First-principles data

Compound & Symmetry & System & Method & Remark & Result \\
\hline
Ta3N5 & Cmcm & interstitial Pt, with the pure elements as reservoirs & hybrid DFT (HSE06) & a lower state may be missing; a hybrid suits this metal reservoir poorly; not checked against measurements & defect formation enthalpy with the Fermi energy at midgap 0.72 eV; thermodynamically stable charge state at E_F = E_VBM + E_g/2 2 e; energy of formation for net charge +4 with the electron chemical potential at the VBM -1.63 eV; energy of formation for net charge +2 with the electron chemical potential at the VBM -1.55 eV; energy of formation for net charge 0 with the electron chemical potential at the VBM 1.48 eV \\
rock-salt PbS & - & Mg(Pb), atoms exchanged with reservoirs of the pure elements & rev-vdW-DF2 with HSE06 band edges & not checked against measurements & defect formation enthalpy with the Fermi energy at midgap -1.50 eV; thermodynamically stable charge state at E_F = E_VBM + E_g/2 0.00 e \\
InAlP2 & P-4m2 & interstitial B, with the pure elements as reservoirs & r2SCAN with HSE06 band edges & a lower state may be missing; not checked against measurements & defect formation enthalpy with the Fermi energy at midgap 3.63 eV; thermodynamically stable charge state at E_F = E_VBM + E_g/2 1 e \\
orthorhombic Sb₂Se₃ & Pnma & Zr(Sb), Wyckoff position 4c, 5-fold coordinated by Se, mean distance 2.84 Å, elemental reservoirs & r2SCAN+rVV10 with HSE06 band edges & not checked against measurements & defect formation enthalpy with the Fermi energy at midgap -3.10 eV; thermodynamically stable charge state at E_F = E_VBM + E_g/2 1 e \\